formula & functional & E_seg (bulk → site) [eV] & change in electron Schottky barrier height [eV] \\
\hline
substitutional P on Si site 2 (4 Co and 2 Si neighbors) in the film of the amorphous Co₀.₅₀Si₀.₅₀/Si contact (sample 1) & r²SCAN (VASP, unrelaxed, k points: 2, spin: False) & -0.12 & -0.04 \\